Simulation summary

H<sub>2</sub>P<sub>2</sub>ZrO<sub>6</sub> (P-3m1, no. 164), isolated sheet, 2 layers
functional: HSE06@PBE
CBM depth below vacuum: 1.50 eV

(001)-oriented B1 silver(I) chloride surface, 16.9 Å film
functional: DFT-r2SCAN
CBM depth below vacuum: 4.22 eV
experiment: AgCl (Fm-3m): electron affinity = 3 eV

zinc-blende InSb (F-43m), (110) surface, 14.1 Å film
functional: DFT-PBE
CBM depth below vacuum: 4.11 eV
experiment: electron affinity = 4.59 eV (single crystal, (110) face, photoelectric threshold minus gap)

ordered Hf<sub>0.75</sub>Ti<sub>0.25</sub>Se<sub>2</sub>, isolated sheet
functional: DFT-HSE06
CBM depth below vacuum: 5.03 eV

(10-10)-oriented Mg<sub>2</sub>ZnO<sub>3</sub> surface (P-3m1, no. 164), 10.4 Å film
functional: PBE+D3(BJ)
CBM depth below vacuum: 3.86 eV

(100)-oriented CsCNO surface (Pnma, no. 62), 3.9 Å film
functional: DFT-PBEsol
CBM depth below vacuum: 1.34 eV

(110)-oriented TiSnS<sub>4</sub> surface (Imma, no. 74), 10.0 Å film
functional: DFT-PBEsol
CBM depth below vacuum: 5.37 eV

ThSiO<sub>4</sub> (thorium orthosilicate), (110) surface slab, about 13 Å thick, with S for the outermost O
functional: DFT-r2SCAN
CBM depth below vacuum: 3.67 eV